## amorphous InGaZnO$_4$ generated with a cooling rate of 3 K/ps, O atom (bonded to 2 In and 2 Zn; 2.76 Å from the defect) at an O vacancy holding one H (charge +1; as H on metal; the missing O was bonded to 2 In, 1 Ga and 1 Zn; nearest metals In at 2.1 Å, Zn at 2.2 Å, Ga at 2.2 Å, In at 2.8 Å and Ga at 3.3 Å)
HSE06 on r²SCAN geometries results
remark: such values missed their lab check; a learned potential made the glass; includes a lasting rearrangement of the glass
quadrupole coupling C_Q of ¹⁷O: 3.93 MHz